First-principles data

Compound; Case; Method; Remark; Result
first transition state (TS1) for HF2⁻ attack on Ga(OH)2(H2O)-OGa(OH)2(H2O) (a cluster representing Ga2O3) leading to Ga–O bond rupture in water; "3 further explicit waters, etchant at 1 mol/L, a path on which the metal first binds the new group; at this point: Ga-F forms and H transfer"; B3LYP-D4/C-PCM; -; "Ga–O_LG distance (LG: leaving group) 1.906 angstrom; modulus of the imaginary frequency ω_i 50 cm^-1; forming Ga–F bond distance 2.729 angstrom; attack angle relative to the bond to the leaving group 83 deg"
HfI4···Si(O)(OSiH3)2 pre-reactive complex leading to Hf(OSiI(OSiH3)2)I3 in the gas phase; "singlet; second reactant: a molecular model of a silanone, which is an Si=O; surface modeled: silica"; PBE0-D3(BJ)//ωB97X-D3(BJ); not checked against measurements; H − H(separated reactants) at 298 K -96.6 kJ mol⁻¹
tellurium-doped tetragonal-phase ZrO2 (P42/nmc), doping level 6.25% of cation sites; zero stress, one Zr30Te2O64 special quasirandom structure (SQS); DFT-LDA; the same calculation in r2SCAN+rVV10 missed its lab check; ΔE relative to the polar Pca2_1 phase 28.3 meV per formula unit
amorphous InGaZnO4 with 6.9 OH per nm²; "Si atom (in Cl5Si2; bonded to 2 Cl and Si, and to O of the surface) of reacted Si2Cl6 (split into Cl5Si2 (on O) and Cl (on Ga)), coverage 0.86 per nm²"; HSE06 ΔSCF on r2SCAN+rVV10 geometries; "not checked against measurements; one small patch, and a learned potential made the glass; the surface is metastable, as it has a lower form; other products may be lower"; Si 2p3/2 XPS chemical shift referenced to the Si atom bonded to Si and 3 Cl in the free Si2Cl6 molecule -1.71 eV
H/Si(001)-(2×1), H-covered everywhere but the reaction site; "reaction Si2H6(g) → SiH3* + SiH3* (dissociative adsorption; SiH3 goes to the As atom and SiH3 to the Si atom) at the two atoms of one dimer (bare Si and bare As), A = 2.36 nm² per surface cell"; transition-state theory on HSE06-D3(BJ)//r2SCAN+rVV10 with a ωB97M-V cluster correction; r2SCAN+rVV10 missed its lab check on barriers; "log rate (base 10, s⁻¹ per free site) with the gas at 1 Torr as the initial state, at 400 °C 1.0; log rate (base 10, s⁻¹ per free site) with the gas at 1 Torr as the initial state, at 600 °C 1.4; log rate (base 10, s⁻¹ per free site) with the gas at 1 Torr as the initial state, at 800 °C 1.7; log rate (base 10, s⁻¹ per free site) with the gas at 1 Torr as the initial state, at 1000 °C 2.0; log10(k/s⁻¹) from the adsorbed state at 400 °C 8.2; log10(k/s⁻¹) from the adsorbed state at 600 °C 9.2"
Si–C bond cleavage by aqueous NH2O⁻ in the low-k organosilicate cluster model Si(OSiH3)3-CH3; 1 M etchant, 3 more waters treated explicitly, associative channel; r2SCAN-D4/SMD//B3LYP-D4; this method missed its lab check; "reactant-complex free energy at 25 °C, referenced to the free reactants 30.9 kJ mol⁻¹; free energy of the Si–O bond-forming transition state TS1 relative to the isolated reactants at 25 °C 59.3 kJ mol⁻¹; relative Gibbs energy of intermediate 1 (adduct, 25 °C, separated reactants = 0) 32.8 kJ mol⁻¹; relative free energy of TS2 at 25 °C (Si-O bond formation, separated reactants taken as zero) 71.7 kJ mol⁻¹; relative Gibbs energy of the adduct INT2 (25 °C, separated reactants as zero) 61.7 kJ mol⁻¹; Gibbs energy of the third transition state relative to the separated reactants (Si-C breaks and H transfer, 25 °C) 114.0 kJ/mol"
gas-phase dissociative electron attachment e⁻ + HfCl3(Me-amd) → HfCl3 + Me-amd⁻; Me-amd: N,N'-dimethylacetamidinato; ωB97M-V//ωB97X-D3(BJ); not checked against measurements; minimum energy thermochemically required for the reaction at 0 K 3.52 eV
isolated slab with 7 metal-atom layers built from bulk P21/c HfO2 in the (-101) orientation; unpassivated; HSE06 on r2SCAN+rVV10 geometries; "not checked against measurements; the k-mesh can miss a band edge"; electron affinity from the bulk CBM, averaged over both surfaces 2.10 eV
amorphous GaZnO_x (Ga/Zn = 1/2); "Ga atom (bonded to 4 O; to 5 O without the defect; 3.77 Å from the defect) at interstitial H (charge -1; as H on metal; nearest metals Zn at 1.6 Å, Zn at 1.6 Å, Zn at 2.6 Å, Zn at 2.8 Å and Zn at 3.5 Å)"; r²SCAN; "not checked against measurements; a learned potential made the glass; usually not the lowest form at this charge; includes a lasting rearrangement of the glass; without the cell's charged background, about 0.2 eV higher per unit of positive charge; with the core hole its sign may differ"; "initial-state Ga 1s core-level binding energy shift relative to the Ga average in the defect-free film 0.11 eV; initial-state Ga 1s core-level shift (CLS) from the same atom's binding energy in the pristine structure -0.03 eV"
Si on the Ti site at the (131) twin boundary in C54 TiSi2; substituting for Ti 1.3 Å from the boundary plane, one antisite atom per 0.73 nm², with a the shortest axis and c the longest; r²SCAN; not checked against measurements; segregation energy E_seg (zero: solute substituting in bulk TiSi2, negative: bound) -0.67 eV
β-Ga2O3 (311) twin boundary; -; HSE; "not checked against measurements; a lower structure may exist"; grain boundary energy per unit area 1.387 J/m²
Ga DB (As_2O back-bonded) near Al2O3/GaAs(001) with Ga termination; 0.5 Å into the GaAs from interface 2, the lower cation-terminated (001) face of GaAs against Al2O3, total charge 0, reaction: Ga• + HF → Ga-F + H; LC-ωPBE + transition-state theory with a kT/h prefactor; "one path at one site in one model; the released atom ends up bonded, not free; not checked against measurements"; "log10 of the reverse-reaction rate per second with zero-point vibrational energy correction, 125 °C -1.3; log10 of the reverse-reaction rate per second with zero-point vibrational energy correction, 400 °C 4.7"
half-monolayer (2×1) phase of O in triply coordinated sites on Mo(110); C atom (bonded to 3 H and O) of intact adsorbed MeOH, at a coverage of 0.89/nm²; RPBE ΔSCF on r2SCAN+rVV10 geometries; -; binding energy E_b of the carbon 1s level with respect to the Fermi energy after calibration to one experimental line 286.70 eV
wurtzite-type CoO(0001) surface with a bridging OH coverage of 5.7 nm⁻² (model of the native oxide of Co); reaction aniline → NHPh* + H* (by N-H scission), A = 1.40 nm² per cell; HSE06-D3(BJ)//r2SCAN+rVV10; "r2SCAN+rVV10 missed its lab check on barriers; a lower path may exist; includes a rearrangement of the surface"; E_TS − E_IS, with the adsorbed state as initial state (IS) 1.05 eV
reaction MoO2Br2* + SiH3* → MoO2Br* + SiH3Br* on the Si-terminated tetragonal MoSi2(112) surface; -; RPBE//rev-vdW-DF2; -; reaction barrier referenced to the separately adsorbed reactants 1.08 eV
gas-phase electron-impact dissociative ionization InCl2(NC4H8) + e⁻ → InCl(NC4H8)⁺ (weakly bound complex) + Cl + 2e⁻; ligand: pyrrolidino; r2SCAN-D4//ωB97X-D3(BJ); not checked against measurements; minimum energy thermochemically required for the reaction at 0 K 8.66 eV